First-principles data

With GGA-PBEsol, we obtain for a neutral missing carbon atom (v_C) in Ti2CN (space group Pmmn) (32-atom host supercell, chemical potentials taken from the elemental phases) a defect formation enthalpy ΔHf of 0.89 eV.
Calculations on a neutral Mn vacancy in MnZn3 (space group P4/mmm) (32-atom cell, Zn-rich) with GGA-PBE yield a defect formation enthalpy ΔHf of 0.47 eV.
With MACE-MPA-0 (machine-learned potential), we obtain for neutral interstitial phosphorus (P_i) in NaCdP (space group P63mc) (24-atom host supercell, chemical potentials taken from the elemental phases) a defect formation enthalpy ΔHf of 0.65 eV.
Calculations on a neutral missing boron atom (v_B) in LaBC (space group I4mm) (24-atom host supercell, chemical potentials taken from the elemental phases) with r²SCAN yield a defect formation enthalpy ΔHf of 0.93 eV.